First-principles data

[DFT (PBEsol)] Cs4KAu5 (P4/mmm): minimum optical phonon frequency ω_min at the Γ point (imaginary modes negative) = 18.37 cm-1
[r2SCANh] NaCaIrH6 (F-43m), neutral H_i, 72-atom supercell (remark: doubtful): total magnetic moment per cell = 0.250 μ_B, maximum local spin moment = 0.026 μ_B
[hybrid DFT (HSE06)] HfTa4Si3 (101) (I4/mcm), 6.8 Å thick film: calculated E_gap = 0.00 eV
[r2SCAN+rVV10] NbCr2Se6 (C2/m), neutral V_Cr, 27-atom supercell, elemental reference states: formation energy E_f = 3.62 eV
[HSEsol] La5Si3O (P6_3/mcm), N_O, substituted fraction x = 1/4: N(E) within ~0.4 eV of EF = 0.369 states/eV per atom
[GAM] Mn3IrSi (110) (P2_13), 8.8 Å thick film: N(E) within ~0.2 eV of EF = 0.879 states/eV per atom, spin polarization near EF = -24.78 %, maximum local spin moment = 3.676 μ_B
[r2SCAN+SOC] Mg3Au2Ag2 (R-3m), (0001) surface, 20.1 Å film (remark: doubtful): work function = 3.83 eV
[DFT (LDA)] YCu4 (001) (I4/mmm), 8.9 Å thick film: work function = 3.76 eV